Simulation summary

| Compound | Case | Theory | Shortest Sn-C distance (center to ligand) [Å] | Longest Sn-C distance (center to ligand) [Å] | Sn-Cl distance (center to ligand) [Å] | Cl-Sn-Cl angle [degrees] | Smallest Cl-Sn-allyl angle [degrees] | Largest Cl-Sn-allyl angle [degrees] |
|---|---|---|---|---|---|---|---|---|
| gaseous Sn(allyl)Cl3 | name: (allyl)trichlorotin | ωB97X-D3(BJ) | 2.122 | 3.812 | 2.299 | 107 | 95 | 138 |